DFT results

At the WC level, Ag4Cu2Ni3 in Cm (remark: doubtful: it includes the strain energy of another functional's geometry) shows a formation energy of 0.15 eV per atom. According to MACE-MPA-0+D3(BJ) (machine-learned potential), Nb2Ir2GaSb in I-42d has a mean atomic volume of 19.0 Å³ per atom. At the PET-OMat-S (machine-learned potential) level, a (010)-oriented HfZr2MoC4 surface in C2/m (8.1 Å film) shows a surface formation energy of 2.71 J/m2. According to PET-OMat-S (machine-learned potential), Ti6MoNi in I4/mmm has a mean atomic volume of 15.9 Å³ per atom.